First-principles data

Task: estimate the HSE06-D3(BJ)//r2SCAN+rVV10 result for the reaction Hf(NMe2)4* → Hf vacancy + Hf(NMe2)4(g) at a top Hf atom (originally bonded to 6 F; already out on the surface, 6.3 Å from its lattice site) on fluorinated (-111)-oriented slab of monoclinic HfO2 with 18.3 × 10¹⁴ fluorine atoms per cm² (after surface restructuring, in a cell of 1.31 nm²) (remark: not checked against measurements; includes a rearrangement of the surface; the surface has many rebuilt forms, and lower ones may exist; the surface is metastable, as it has a lower form).
Answer: desorption energy of the volatile etch product 3.22 eV

Q: What does HSE06-D3(BJ)//r2SCAN+rVV10 give for the reaction Zr(CH3COO)4* → Zr vacancy + Zr(CH3COO)4(g) at a top Zr atom (originally bonded to 6 F) on (100) crystal plane of beta-phase ZrF4, as a surface (lateral cell area of 1.54 nm²) (remark: not checked against measurements; a state may be metastable)?
A: The desorption energy of the volatile etch product is 3.98 eV.